Computed values

| crystal | symmetry | theory | computed band gap Eg [eV] |
|---|---|---|---|
| Na(NH3)2NH2 | C2221 | r2SCAN+rVV10 | 3.0 |
| Sr3Pa2ZrN6 (strontium protactinium zirconium nitride) | C2/m | r2SCAN | 0.0 |
| intermetallic Ca8Pd2Al | C2/m | r2SCAN | 0.0 |
| C10H4Cl2N2S | P-1 | HSE06 | 2.2 |
| ordered W0.5Mo0.5B | I-4m2 | r2SCAN | 0.0 |
| intermetallic PdPt3 | Cmmm | HSE06 | 0.0 |
| C16H38I2N4O2 | P-1 | HSE06 | 4.8 |
| LiPaNpO6 (lithium protactinium neptunium oxide) | P-31c | HSE06 | 3.5 |